Q: What does PET-OMAD-S (machine-learned potential) give for Sn5Se5S (space group #8)?
A: The atomic volume is 26 Å³/atom.

Q: What does MS2 give for NaGaO2 (space group #166)?
A: The effective mass of electrons is 0.26 mₑ.